Calculated properties

Task: estimate the optB88-vdW//rev-vdW-DF2 result for the reaction Ni(iPr-dad)2(g) + SiH4(g) → NiSi(s) + 2 iPr-dad(g) + 2 H2(g) (iPr-dad: 1,4-diisopropyl-1,4-diazabutadiene) (remark: this method missed its lab check, putting depositions too far uphill).
Answer: ΔEel for the reaction -0.07 eV, ΔrG at 200 °C, pi = 1 bar for every gas -1.74 eV, ΔrG at 300 °C, pi = 1 bar for every gas -2.06 eV and ΔrG at 400 °C, pi = 1 bar for every gas -2.38 eV

Q: What does binary-encounter-Bethe (BEB) theory on G0W0 levels//ωB97X-D3(BJ) give for gaseous SnCl4(OH2) (name: aquatetrachlorotin) (remark: not checked against measurements)?
A: The electron-impact total ionization cross section (TICS) at 12 eV is 0.0768 Å², the electron-impact total ionization cross section (TICS) at 15 eV is 2.47 Å², the electron-impact total ionization cross section (TICS) at 20 eV is 7.16 Å², the electron-impact total ionization cross section (TICS) at 30 eV is 13.5 Å², the electron-impact total ionization cross section (TICS) at 50 eV is 18.4 Å² and the electron-impact total ionization cross section (TICS) at 70 eV is 19.2 Å².

Task: estimate the HSE06 at r²SCAN's lattice result for the Vac_Ga-H_i associate in zinc-blende gallium phosphide (F-43m) (charge -2, C3v symmetry, local vibrational mode: the 2nd highest of 3, a bend or wag of H across its bond to P, 2-fold degenerate).
Answer: harmonic vibrational frequency (64-site supercell, single k-point) 652 1/cm

Task: estimate the HISS + one-dimensional multiphonon theory with HSE06 coupling result for W on In's site next to interstitial O in InGaZnO4 (P2/m) (with its cations ordered, on the In site with 6 O neighbours at a mean 2.19 Å, net spin 0 μB at charge +3 and 1 μB at charge +2, in a metastable form at charge +2) (remark: one charge is never the lowest (negative U); such values missed their lab check badly, and real capture can be far faster).
Answer: σn(T = 300 K) for direct multiphonon capture of an electron at a defect of charge +3 2.6e-14 cm²

Q: What does ωB97M-V//ωB97X-D3(BJ) give for the gas-phase dissociation PdCl2(tmeda)⁺ → PdCl2⁺ + tmeda (tmeda: tetramethylethylenediamine) (remark: not checked against measurements)?
A: The dissociation energy D_0 is 5.65 eV.

Task: estimate the PBEsol with a finer k-mesh on r²SCAN+rVV10 geometries result for a ferroelectric Pca2_1 ZrO2(111) film sandwiched between Ru(0001) electrodes under short-circuit conditions (6 cation planes thick, hcp Ru strained to fit the film, abrupt single-domain model, polarization counted from cubic fluorite, with 1/2 H added for each outermost cation at its top interface, polarized toward the top interface) (remark: not checked against measurements; includes any change in the interface's reconstruction).
Answer: H incorporation energy at the interface vs. the stoichiometric interface and H2 at 0 K (uncorrected) -0.56 eV per H added

Task: estimate the r²SCAN result for the Ti_Al-H_i associate in wurtzite aluminum nitride (charge -1, Cs symmetry, local vibrational mode: the 3rd highest of 3).
Answer: mode kinetic energy fraction on the defect H 0.95 and vibration angle of the defect's H atom with respect to the c-axis 10 degrees

Q: What does LAK on r²SCAN geometries give for an In atom (bonded to 6 O; 3.90 Å from the defect) at an O vacancy holding one H (charge +1; as H on metal; the missing O was bonded to 2 In and 2 Ga; nearest metals In at 2.1 Å, Ga at 2.2 Å, Ga at 2.4 Å, In at 2.5 Å and Zn at 2.9 Å) in amorphous In-Ga-Zn-O (In:Ga:Zn = 2:3:1) (remark: such values missed their lab check, which had only other elements; a learned potential made the glass)?
A: The ¹¹⁵In quadrupolar coupling constant C_Q is -264 MHz.

Q: What does r²SCAN on PBEsol geometries give for amorphous solid Ni72Al18O10 (melt-quench structure, spins initialised parallel) (remark: its elements have begun to separate, so it may depend on the cell's size; this functional tends to overestimate metals' moments; a learned potential made the glass)?
A: The average atomic moment magnitude is 0.36 Bohr magnetons and the peak magnitude of the atomic magnetic moments is 0.96 Bohr magnetons.

Task: estimate the CCSD(T) with a fixed core hole on r²SCAN+rVV10 geometries result for a C atom (bonded to 2 H and 2 C; the lower in binding energy of 2 such) of gaseous butanethiol (BuSH) (isolated molecule).
Answer: ΔBE(C 1s) vs. gas-phase CH4 (reference C bonded to 4 H) -0.21 eV

Task: estimate the r²SCAN+rVV10 result for a B_Se center in GeAsSe (Pnna).
Answer: QTAIM charge of the B atom with the defect in the +1 charge state -0.05 e

Task: estimate the ωB97M(2) with measured sublimation enthalpies and rev-vdW-DF2's formation energy of the solid result for the reaction 1/3 Ru3(CO)12(g) + Al(CH3)3(g) → RuAl(s) + 3/2 C2H6(g) + 4 CO(g) (remark: the same calculation in ωB97M-V missed its lab check).
Answer: heat of reaction at 298 K (ΔH) 0.54 eV

Task: estimate the r²SCAN-D4/SMD//B3LYP-D4 result for the aqueous oxidation of the Si-Ge bond of SiH2-Ge on an edge of a ten-atom cage cut from silicon and capped with H, as on a (100) face, with Si elsewhere (a cluster model of SiGe) by HO2⁻ (3 further explicit waters, etchant at 1 mol/L, multistep oxidation) (remark: this method missed its lab check; ωB97M-V's barriers for Ge and SiGe are far above those from measured etch rates).
Answer: Gibbs energy of activation at 25 °C taken as the largest increase from the reactants or any preceding minimum 36.7 kJ mol⁻¹ and log₁₀(k_TST/s⁻¹) per bond (25 °C, [etchant] = 1 M) 6.4

Task: estimate the HSE06 on r²SCAN geometries result for an O atom (bonded to 1 In, 1 Ga and 1 Zn; 3.33 Å from the defect) at an O vacancy holding one H (charge -1; as H on metal; the missing O was bonded to 2 In, 1 Ga and 1 Zn; nearest metals Zn at 2.0 Å, In at 2.2 Å, In at 2.3 Å, Ga at 2.5 Å and Ga at 3.3 Å) in amorphous In-Ga-Zn oxide (In:Ga:Zn = 4:1:1) (remark: such values missed their lab check; a learned potential made the glass; it may ionize in a larger cell; metals trap two of the electrons, and in HSE06 such forms are almost never as stable as charge +1).
Answer: C_Q(¹⁷O) 5.34 MHz

Q: What does HSE06 (relaxed in HSE06) give for interstitial H in amorphous Ga2O3 (remark: a learned potential made the glass; the activation energy is too high, to judge by measurements)?
A: The standard deviation over samples of the long-range migration barrier from the deepest site, charge +1 is 0.19 eV.

Q: What does HSE06 ΔSCF on r²SCAN+rVV10 geometries give for an O atom (bonded to Mo, and to Ta of the surface) of intact adsorbed MoO2Cl2 on amorphous Ta2O5 surface with OH at an areal density of 4.7 nm⁻² (coverage 0.79 × 10¹⁴ cm⁻²) (remark: not checked against measurements; one small patch, and a learned potential made the glass; the surface is metastable, as it has a lower form)?
A: The O 1s core-electron binding energy shift (ΔCEBE) relative to O bound to Mo in an isolated MoO2Cl2 molecule is -2.72 eV.